Computed values

ferroelectric orthorhombic HfO2, interstitial oxygen complexed with a titanium substitutional on hafnium (O_i–Ti_Hf), charge +1, spin 1/2, about C1 symmetry, nucleus: O with 1 Ti at 2.04 Å and 2 Hf at 2.04 to 2.17 Å, 2.43 Å from the atom with the most spin by r2SCAN on HSE06 geometries (remark: this charge is never the stable one; the electron may be partly the host's own) → spin density integrated over the atom's Voronoi cell 0.040 electrons